Simulation summary

formula; system; method; remark; NQCC C_Q for ¹⁷O [MHz]; quadrupolar asymmetry
amorphous InGaZnO4; "O atom (bonded to 1 In and 3 Zn; 3.85 Å from the defect) at an O vacancy holding one H (charge -1; as H on metal; the missing O was bonded to 3 In and 1 Ga; nearest metals Ga at 1.5 Å, Zn at 1.9 Å, Ga at 2.2 Å, Zn at 3.2 Å and Ga at 3.3 Å)"; r2SCAN meta-GGA; "such values missed their lab check; a learned potential made the glass; metals trap two of the electrons, and in HSE06 such forms are almost never as stable as charge +1"; 1.39; 0.65